DFT results

Formula & System & Functional & Remark & Shift of the defect formation energy on +1.5% hydrostatic volume change, q = +1, Fermi level pinned at the valence band maximum [meV] & Change in defect formation energy at -2% biaxial strain in the (001) plane, most favorable orientation, charge state +1, Fermi level at the VBM [meV] & Change in defect formation energy at +2% biaxial strain in the (001) plane, most favorable orientation, charge state +1, Fermi level at the VBM [meV] & Change in defect formation energy at -1% strain under uniaxial stress along [110] for charge state +1, most favorable orientation, Fermi level at the VBM [meV] & Change in defect formation energy at +1% strain under uniaxial stress along [110] for charge state +1, most favorable orientation, Fermi level at the VBM [meV] \\
\hline
diamond-cubic germanium & complex formed by Si on a lattice site and N on a lattice site (Si$_\text{Ge}$–N$_\text{Ge}$), lowest formation energy configuration for each q & DFT-HSE06 & a charge isn't stable at this strain & 195 & -278 & 496 & -27 & 119 \\